| Formula | Symmetry | Case | Theory | Remark | Result |
|---|---|---|---|---|---|
| SiH$_{3}$SiHSiH$_{3}$* → SiH$_{3}$SiH* + SiH$_{3}$* on Si-terminated C54-TiSi$_{2}$(111) | - | - | r2SCAN+rVV10//rev-vdW-DF2 | the same calculation in rev-vdW-DF2 missed its lab check; the saddle has no imaginary mode on a rigid slab | activation barrier from the adsorbed reactant 0.20 eV |
| the aqueous cleavage of the Si-O bond of Si(OH)2F-OSi(OH)3 (a cluster model of SiO2) by water | - | 3 further explicit waters, in pure water, associative path | r2SCAN-D4/SMD//B3LYP-D4 | this method missed its lab check | Gibbs energy of the product complex relative to the separated reactants (25 °C) 7.5 kJ/mol |
| gas-phase ion-pair formation e⁻ + Zr(vinyl)Cl3 → Zr(vinyl)Cl2⁺ + Cl⁻ + e⁻ | - | - | B2GP-PLYP-D3(BJ)//ωB97X-D3(BJ) | not checked against measurements | thermochemical threshold energy at 0 K 8.45 eV |
| cubic RuAl | Pm$\bar{3}$m | manganese on the aluminum site (Mn$_\text{Al}$), rich limits set by the pure elements or spontaneous vacancies, ignoring other compounds | PBEsol on r2SCAN geometries | not checked against measurements | solution energy (Ru-rich, Mn from bulk Mn) -0.15 eV; solution energy (Al-rich, Mn from bulk Mn) 1.10 eV |